First-principles data

r2SCAN+rVV10 gives monoclinic CaSb₂O₄ (space group C2/m) a mean atoms-in-molecules (AIM) basin volume for Ca of 12.1 Å³, a mean atoms-in-molecules (AIM) basin volume for Sb of 21.6 Å³ and a mean atoms-in-molecules (AIM) basin volume for O of 14.8 Å³.
r2SCAN predicts that orthorhombic Cu₂Pd₅Si (space group Pbam) has a volume-normalized absorption cross section of a small nanosphere in water (400–700 nm) of 19 μm²/μm³ and a volume-normalized absorption cross section of a small nanosphere in water (700–1350 nm) of 4.4 μm²/μm³.
r2SCAN gives hexagonal Ga₂SrBaGe₂ (space group P6₃/mmc) an average volume per atom of 26.3 Å^3/atom.
r2SCAN predicts that VMnFeSi (space group F-43m) has an electron occupation of the 3d subshell per vanadium atom of 3.9, a centroid of the occupied V 3d PDOS (EF = 0) of -2.81 eV, an electron occupation of the 3d subshell per manganese atom of 6.2, a centroid of the occupied Mn 3d PDOS (EF = 0) of -1.84 eV, an electron occupation of the 3d subshell per iron atom of 7.1 and a centroid of the occupied Fe 3d PDOS (EF = 0) of -2.17 eV.
r2SCAN gives rhombohedral Pt₇Pd₂CaSr₂ (space group R3̄m) a reflectivity (450 nm) of 55 %, a reflectivity (550 nm) of 63 %, a reflectivity (633 nm) of 65 % and a reflectivity (650 nm) of 66 %.
r2SCAN predicts that hexagonal Zr₄AuC₂Bi (space group P6̄m2) has an unscreened free-electron (Drude) plasma energy of 3.68 eV, a smallest principal Drude plasma energy ħω_p of 2.59 eV, a position of the lowest plasmon resonance of 15.48 eV, a quasi-static Q_LSPR (−ε1/ε2) at 633 nm of 0.01, a solar absorptivity of the opaque material of 43 % and a daylight transmittance of a 10 nm film of 31 %.
r2SCAN predicts that orthorhombic CuPt₂ (space group Cmcm) has a density of states at the Fermi level with spin-orbit coupling of 0.74 per eV per atom and a cohesive energy including spin-orbit coupling of 4.85 eV atom⁻¹.
r2SCAN predicts that GaNbS2 (space group P-6m2) has a dip position in the reflection spectrum of 410 nm and a reflectivity at the dip wavelength of 37 %.